Computed values

| Compound | Case | Functional | Remark | Result |
|---|---|---|---|---|
| amorphous Si3N4 with 4.3 F and 4.3 NH per nm² | etch step (*N)2(*NH)SiF + HCl(g) → (*N)(*NH)SiClF + *NH (HCl breaking the Si-N back bond (to *N)), at the Si that starts bonded to F at 1.59, N at 1.69, N at 1.80 and N at 1.84 Å, whose 1.80 Å bond breaks, 1.16 nm² cell | HSE06-D3(BJ)//r²SCAN+rVV10 | r2SCAN+rVV10 missed its lab check on barriers; a ligand bridges two atoms, which the equation doesn't show; its edge-sharing tetrahedra may be unusually reactive; one patch of a glass that a learned potential made; one site of one small amorphous model; the surface is metastable, as it has a lower form | reverse barrier 0.61 eV |
| α-cristobalite SiO2(101) with a single-silanol density of 4.9 nm⁻² | reaction O-Zr(C5H5)(NMe2)2* + H2 → O-ZrH(C5H5)(NMe2)* + HNMe2 (co-reactant's ligand exchange; following O-H* + ZrCp(NMe2)3 → O-Zr(C5H5)(NMe2)2* + HNMe2; the grafted Zr is bonded to one O of the surface), 1.63 nm² cell | RPBE//r²SCAN+rVV10 | r2SCAN+rVV10 missed its lab check on barriers; other bonds change too | reverse barrier (from the adsorbed products) 0.92 eV |
| Si(100)-(2×1) slab fully Cl-capped at the dimers, one Cl per dimer atom | etch step (*Si)2(*SiCl)SiCl + Cl(g) → (*Si)(*SiCl)SiCl2 + *Si• (Cl• breaking the Si-Si back bond; biaxially strained by -2%), 1.14 nm² cell | rev-vdW-DF2//r²SCAN+rVV10 | r2SCAN+rVV10 missed its lab check on barriers; a barrierless path may exist; a lower path may exist; its electronic state is in doubt; semilocal DFT tends to lower or remove radicals' barriers; the saddle may be that of another motion | reverse barrier (from an intermediate) 1.35 eV |
| hydrogen-terminated germanium (110) with one Ge-H bond per top-layer atom | etch step (*Ge)(*GeH)2Ge(OH) + H2O(g) + NH3(g) → (*GeH)2Ge(OH)2 + *GeH + NH3(g) (H2O breaking the Ge-Ge back bond, with NH3 as the proton's relay), 1.36 nm² cell | HSE06-D3(BJ)//r²SCAN+rVV10 | r2SCAN+rVV10 missed its lab check on barriers; a higher saddle may lie on the way; the saddle covers only a later part of the step; the saddle covers only part of the step | reverse barrier (from the adsorbed products) 0.87 eV |